perovskite Ti₃AlN (100) contact to cubic GeTe (100) by r2SCAN+rVV10 with HSE06 band edges (remark: this method failed a lab check: a barrier's change between two metals on one substrate) → electron injection barrier 0.266 eV, hole injection barrier 0.0157 eV
La₂ZnO₄ [Pnma] by an optimally tuned hybrid (PBE-based, with a spin-orbit correction) → calculated energy difference ΔEg between the smallest direct and fundamental band gaps using the optimally tuned (OT) hybrid 0.04 eV
film of cubic Cs₂TeBr₆ (111) on cubic Si (111) by r2SCAN+rVV10 → shortest nearest-neighbour distance across the interface 2.30 Å
film of a-La₀.₆Hf₀.₄O₁.₇ on GaN by r²SCAN (remark: a learned potential made the glass) → ρ (insulator) 7.21 g/cm3, ε∞ of the gate dielectric 4.13